Calculated properties

aqueous [Zn(OH)2(H2O)3], distorted trigonal bipyramidal, singlet / ωB97M-V/SMD//B3LYP-D4 with no outer waters / Wiberg bond order from Zn to hydroxide 0.24 / lowest Wiberg bond order from Zn to water 0.07 / highest Wiberg bond order from Zn to water 0.09